{"formula": "α-cristobalite SiO₂(101) slab with 4.9 single Si–OH groups per square nanometer of surface", "case": "reaction Mg-O-H* + ZrCl4 → Mg-O-ZrCl3* + HCl (next cycle's ligand exchange; following O-H* + MgCp2 → O-Mg(C5H5)* + CpH and then O-Mg(C5H5)* + H2O → O-Mg(OH)* + CpH; the grafted Mg is bonded to two O and one OH of the surface), simulation cell of area 1.63 nm²", "xc": "RPBE//r2SCAN+rVV10", "remark": "r2SCAN+rVV10 missed its lab check on barriers; no saddle was found; other bonds change too; the reference surface relaxed to a lower form; the starting fragment isn't quite the equation's; the surface rearranged as it relaxed", "reaction barrier with respect to the adsorbed initial state [eV]": 1.12}
{"formula": "F-terminated Ge(110) (one F per surface Ge atom)", "case": "etch step (*Ge)(*GeF)GeF2 + HF(g) → (*Ge)GeF3 + *GeHF (HF breaking the Ge-Ge chain bond; once the site has reacted with 1 F2), in-plane cell area of 1.36 nm²", "xc": "HSE06-D3(BJ)//r2SCAN+rVV10 with a ωB97M-V cluster correction", "remark": "r2SCAN+rVV10 missed its lab check on barriers", "activation energy E_a with respect to the adsorbed reactant state [eV]": 1.62, "E(TS) − E(separated reactants) [eV]": 1.22, "reverse barrier [eV]": 1.70}